Computed values

HSEsol run on HfZrAu4Cu2Zn4 [C2/m] (remark: doubtful: the cell and its end members may not have kept one structure) finished: energy of mixing from ZrAu2CuZn2 and HfAu2CuZn2 in the P-3m1 structure = 0.337 meV/atom